Simulation summary

Q: What does PBEsol on r2SCAN+rVV10 geometries give for a Wulff-shaped particle of non-polar orthorhombic (Pbcn) HfO2 (with water at a chemical potential of -1.0 eV from a free molecule's energy at 0 K, from bulk and surface energies alone) (remark: the same calculation in r2SCAN+rVV10 missed its lab check; rough under about 2 nm)?
A: The equivalent sphere diameter below which it is more stable than the monoclinic (P21/c) phase (at that phase's density) is 0.69 nm.